Ba₆NaCd₂In₃ in Immm
functional: r2SCAN+SOC
density of states within about 0.4 eV of the Fermi level: 0.782 states/eV per atom

NiPtPd₈Bi₂ in C2/m, at 6 GPa
functional: DFT-LDA
density of states within about 0.4 eV of the Fermi level: 0.867 states/eV per atom

MgTa₂O₅ in Cmcm
functional: DFT (PBEsol)
density of states within about 0.4 eV of the Fermi level: 0.136 states/eV per atom

LaNi2Ga5 in Immm
functional: DFT (r2SCAN)
density of states within about 0.4 eV of the Fermi level: 0.324 states/eV per atom
highest zone-centre vibration of the computed cell: 321.6 cm⁻¹

Zr₃Hf₂NbN₆ in P3m1
functional: HSEsol
density of states within about 0.4 eV of the Fermi level: 0.283 states/eV per atom

BaSrAu₄ in C2/m
functional: HISS
density of states within about 0.4 eV of the Fermi level: 0.305 states/eV per atom

Ag10InSn in C2/m
functional: hybrid DFT (HSE06)
density of states within about 0.4 eV of the Fermi level: 0.228 states/eV per atom
energy of mixing from Ag5Sn and Ag5In in the Cmmm structure: -0.781 meV/atom

MgTiAg₄ in Cmmm
functional: HSE03
density of states within about 0.4 eV of the Fermi level: 0.385 states/eV per atom

MgZn₃Zr₄Rh₄ in I4mm
functional: DFT (PBEsol)
density of states within about 0.4 eV of the Fermi level: 0.609 states/eV per atom
shear modulus (Hill average): 60.07 GPa
Young's modulus (Hill average): 157.4 GPa
highest zone-centre vibration of the computed cell: 317.7 cm⁻¹
energy of mixing from MgZrRh and ZnZrRh in the P4/nmm structure: -1.058 meV/atom
Poisson's ratio (Hill average): 0.310

Ag₆TeS₆ in R3̄m
functional: WC
density of states within about 0.4 eV of the Fermi level: 0.391 states/eV per atom

lanthanum monoxide in Fm3̄m
functional: optPBE-vdW
remark: doubtful
density of states within about 0.4 eV of the Fermi level: 0.467 states/eV per atom

yttrium monosilicide in P2₁/m
functional: DFT (r2SCAN)
density of states within about 0.4 eV of the Fermi level: 0.489 states/eV per atom
shear modulus (Hill average): 70.56 GPa
Young's modulus (Hill average): 169.2 GPa
Poisson's ratio (Hill average): 0.199
longitudinal speed of sound in a polycrystal: 6.477 km/s
transverse speed of sound in a polycrystal: 3.972 km/s

B₆N₅Sb in Pmm2
functional: GFN1-xTB (tight binding)
density of states within about 0.4 eV of the Fermi level: 0.088 states/eV per atom

WHfSe₃Te in P3m1
functional: M06-SX
density of states within about 0.4 eV of the Fermi level: 0.173 states/eV per atom

MnFe3Co2Ni2 in C222
functional: TASK
density of states within about 0.4 eV of the Fermi level: 0.682 states/eV per atom
spin polarisation near the Fermi level: -65.02 %
largest spin moment on one atom: 3.589 μB

Ti₆Al₂InN₃ in C2/m
functional: DFT (PBEsol)
density of states within about 0.4 eV of the Fermi level: 0.507 states/eV per atom
shear modulus (Hill average): 100.7 GPa
Young's modulus (Hill average): 249.1 GPa
highest zone-centre vibration of the computed cell: 625.5 cm⁻¹
energy of mixing from Ti2InN and Ti2AlN in the R-3m structure: 2.929 meV/atom
Poisson's ratio (Hill average): 0.237

Al6AsP2Sb3 in C2/m
functional: BEEF-vdW
density of states within about 0.4 eV of the Fermi level: 0.373 states/eV per atom

Hf₂Zr₈CuAu in I4/mmm
functional: r2SCAN+SOC
density of states within about 0.4 eV of the Fermi level: 1.063 states/eV per atom
energy of mixing from HfZr4Cu and HfZr4Au in the P4/mmm structure: 2.542 meV/atom

V₂FeNi₉ in Immm
functional: N12
density of states within about 0.4 eV of the Fermi level: 1.016 states/eV per atom
spin polarisation near the Fermi level: -10.09 %
largest spin moment on one atom: 2.580 μB

ZrMo₃S₄Se₂Te₂ in P1
functional: MS0
density of states within about 0.4 eV of the Fermi level: 0.559 states/eV per atom

LaLu2Ag in P4mm
functional: DFT (r2SCAN)
density of states within about 0.4 eV of the Fermi level: 1.276 states/eV per atom
highest zone-centre vibration of the computed cell: 113.1 cm⁻¹

CoNi₂Cu₃Zn₃Al₃ in Cmm2
functional: AM05
density of states within about 0.4 eV of the Fermi level: 0.439 states/eV per atom

La₂AuAg₃ in Pmm2
functional: vdW-DF-cx
density of states within about 0.4 eV of the Fermi level: 0.754 states/eV per atom

PtNiIrAl₃ in P4mm
functional: DFT (PBEsol)
density of states within about 0.4 eV of the Fermi level: 0.333 states/eV per atom
highest zone-centre vibration of the computed cell: 399.9 cm⁻¹